Ga5NP4 in Imm2 by GFN1-xTB (tight binding) → compression modulus 71 GPa
La3YSb4 in Cmmm by MACE-MPA-0 (machine-learned potential) → compression modulus 51 GPa
In5Ga in C2/m by PBEsol → compression modulus 47 GPa
Cs3La3TeS5 in Cm by MACE-MPA-0 (machine-learned potential) → compression modulus 29 GPa
HfIrRhIn in I-4m2 by MACE-MPA-0 (machine-learned potential) → compression modulus 191 GPa
BaAlAu2Ga in I-4m2 by PET-OMat-S (machine-learned potential) → compression modulus 54 GPa
ordered K0.5Na0.5LiSe in P4mm by PBEsol → compression modulus 28 GPa
ordered Cd0.5Mg0.25Zn0.25S0.5Se0.5 in Pm by PBEsol → compression modulus 58 GPa